Crystal  Space group  System  Functional  Remark  Result  expt.
nickel metavanadate (NiV2O6)  C2/m  -  PBEsol  -  polycrystalline shear modulus in the Voigt-Reuss-Hill approximation 25.84 GPa; Young's modulus E in the Hill approximation 68.37 GPa; max. atomic spin moment ms 1.461 μ_B; polycrystalline Poisson's ratio ν (Hill average) 0.323; speed of sound (longitudinal, polycrystalline) 5.062 km s⁻¹; isotropic aggregate VS 2.588 km s⁻¹  -
As3 P1 Sc4  Cmmm  +1.5% uniaxial strain along [010]  PET-OMat-S (machine-learned potential)  without LO-TO splitting  top zone-centre optical mode 285 cm⁻¹  -
Al1 Bi1 S6 Sb2  R3m  -  HSE06+D3(BJ)  doubtful  conduction-band effective mass 0.31 m_0  -
Al3 As4 In1  P-43m  -0.8% uniaxial strain along [001]  HSE06  -  calculated band gap 2.13 eV  -
Cd1 O2 S2 Zn3  C2  +1% biaxial strain in the (001) plane  PBEsol  -  energy difference ΔE with respect to the unstrained lattice 1.087 meV per atom; mean in-plane normal stress in the tension-positive convention 1.078 GPa  -
In3GaP2Sb2  C2  +3% biaxial strain in the (100) plane, other dimensions held  MACE-MPA-0 (machine-learned potential)  -  minimum optical phonon frequency ω_min at the Γ point (imaginary modes negative) 56.61 cm⁻¹  -
B1 gallium(III) nitride  -  -  HSE06  -  calculated band gap 1.86 eV  GaN (P63mc): band gap 3.44 eV (direct)
Ba4 H1 I1 N2  R-3m  +1.5% uniaxial strain along [0001]  r2SCAN+rVV10  -  calculated lowest direct bandgap 1.448 eV  -
C3 N1 Sc5  P63mc  -  PBEsol  without LO-TO splitting  top zone-centre optical mode 635 cm⁻¹  -
Bi1 Sb1 Sc2 Se2  P4mm  -  PET-OMat-S (machine-learned potential)  -  highest phonon frequency at q = 0 for the cell used in the calculation 224.0 cm⁻¹; mixing enthalpy with respect to P4/nmm ScSbSe and P4/nmm ScBiSe 0.315 meV per atom  -
Hf1 Pt1 Sr1  P4/nmm  -  PBEsol  -  ρ(300 K) 29.2 micro-ohm cm  -
Ta2NbW5  P-4m2  -  BEEF-vdW  -  atomic volume 16.8 Å³ per atom  -
magnesite (magnesium carbonate)  -  at 5 GPa  PET-OMAD-S (machine-learned potential)  -  K0 136 GPa  MgCO3 (magnesite, R-3c) at ambient pressure: bulk modulus 114 GPa
Ag2 Cs1 F3  Immm  -  r2SCAN  -  E_f -1.72 eV/atom  -
La2InSn3Al4  Amm2  -  HSE06  doubtful  DOS within ~0.2 eV of EF 0.452 states/eV per atom  -
Ga2Al3P4As  Imm2  -  GFN1-xTB (tight binding)  -  atomic volume 21.8 Å³ per atom  -